monoclinic B4O12PrSc3, calculated at 600 K by DFT-r2SCAN → median free path (heat carriers) 2.4 nm, median speed (heat carriers) 2.3 km/s, median lifetime (heat carriers) 1.1 ps
tetragonal AlHO4Sr3 (I4/mcm) by DFT-r2SCAN → isochoric specific heat at 298 K 0.477 J/(g K)